Calculated properties

We ran r2SCAN on a v_Ga⁰ center (site 6 of 6) in Ga₆AlAs₄Sb₃ [Cm] (supercell of 42 atoms) and found that its computed HOMO-LUMO gap is 0.000 eV.

When Nb substituting for As (3-fold site) in α-As2Te3 [C2/m] (1 in 12) is calculated with HSE06+D3(BJ) (remark: doubtful: the moment doesn't fit the electron count, so bands are partly filled on this k-mesh), the computed HOMO-LUMO gap is 0.000 eV, the net μ_spin per cell is 1.25 Bohr magnetons and the maximum local spin moment is 0.823 Bohr magnetons.

When a Sn_Se center (site 1 of 3) in MgCu₂SiSe₄ [Pmn2₁] (Sn doping level: 12.5%) is calculated with HSE06, the computed HOMO-LUMO gap is 0.146 eV.

When an In_Sb⁰ center (site 1 of 4) in In₅AlAs₂Sb₄ [Pm] (supercell of 24 atoms) is calculated with r2SCAN-L, the computed HOMO-LUMO gap is 0.000 eV.

We ran HSE06 on an In_Sb⁰ center (site 4 of 5) in In₇P₂Sb₅ [Cm] (supercell of 42 atoms) (remark: doubtful: the moment doesn't fit the electron count, so bands are partly filled on this k-mesh) and found that its computed HOMO-LUMO gap is 0.000 eV, its net μ_spin per cell is 1 Bohr magnetons and its maximum local spin moment is 0.089 Bohr magnetons.

We ran rev-vdW-DF2 on Al substituting for Si (site 9 of 10) in SnGeSi10 [P3m1] (1 in 40) and found that its computed HOMO-LUMO gap is 0.000 eV.

When a Cu_Zn center in lithium niobate-type zinc metagermanate (substitution level 1/8) is calculated with HSE06, the computed HOMO-LUMO gap is 3.173 eV, the net μ_spin per cell is 1 Bohr magnetons and the maximum local spin moment is 0.794 Bohr magnetons.

We ran r2SCAN+D3(BJ) on a Sb_S center (site 2 of 5) in Sn₂Pt₂S₅Se₃ [Pm] (substitution level 1/10) and found that its computed HOMO-LUMO gap is 0.000 eV.

We ran PBEsol+SOC on a Ga_Ni center in NiC₂N₂S₂ [C2/m] (substitution level 1/4) and found that its computed HOMO-LUMO gap is 0.000 eV.

We ran r2SCANh on Ga₇AlAsSb₇ [R3m] and found that its computed HOMO-LUMO gap is 0.167 eV.

When Te substituting for Se (site 1 of 3) in Cd2Hg2SSe3 [Pm] (1 in 12) is calculated with SCAN+rVV10, the computed HOMO-LUMO gap is 0.000 eV.

We ran HSE06 on In7GaTe8 [C2] and found that its computed HOMO-LUMO gap is 0.000 eV.

We ran LDA on Rb₂Ag₄S₃ [C2/m] and found that its computed HOMO-LUMO gap is 0.022 eV.

When a Hg_Ga center in InGaAsSb [P3m1] (substitution level 1/9) is calculated with r2SCAN, the computed HOMO-LUMO gap is 0.000 eV.

When BaCaAu₂Sb₂ [P3̄m1] is calculated with HSE06, the computed HOMO-LUMO gap is 0.000 eV.

When Bi₂Sb₄STe₈ [P1] is calculated with PBEsol+D3(BJ), the computed HOMO-LUMO gap is 0.168 eV.